First-principles data

With r²SCAN molecular dynamics, we obtain for the recoil ejection of Cl from the surface of dimerized Ge(100) (2×1) with a single Cl chemisorbed on every dimer atom (PKA: outermost Cl, Cl-Ge bonds to the surface: 1, recoil energy 4.607 eV at polar angle 25° from the outward normal, random unblocked azimuth, 1.28 nm² cell, 0 K, single MD trajectory) an elevation of Cl relative to its starting height at an elapsed time of 12.36 fs of 0.53 Å, an elevation of Cl relative to its starting height at an elapsed time of 27.53 fs of 1.06 Å, an elevation of Cl relative to its starting height at an elapsed time of 46.31 fs of 1.54 Å, an elevation of Cl relative to its starting height at an elapsed time of 73.13 fs of 2.02 Å and an elevation of Cl relative to its starting height at an elapsed time of 108.07 fs of 2.52 Å.